Compound  Space group  Case  Functional  Remark  Mean free path of electrons at room temperature [nm]
tr3-CaSi2  -  +2.4% [11-20] uniaxial strain, lateral dimensions fixed  GGA-PBEsol  -  13.37
intermetallic WNbMo2  Fm-3m  in the TaNbMo2 lattice  r²SCAN  -  15.52
AuGa2  Fm-3m  -  GGA-PBEsol  -  11.38
hafnium niobium nitride (HfNbN2)  P-6m2  -  r²SCAN  doubtful  3.405
Pt  Fm-3m  -  GGA-PBEsol  -  5.826
B1 ScS  -  -  GGA-PBEsol  -  3.141
CaF2-type NiSi2  -  at 20 GPa  GGA-PBEsol  -  15.22
Ca3SiN  Pm-3m  -  r²SCAN  -  3.960
body-centered cubic Mo  -  -  GGA-PBEsol  -  12.66
NaCl-type YS  -  +1.6% biaxial strain parallel to (001)  GGA-PBEsol  -  4.319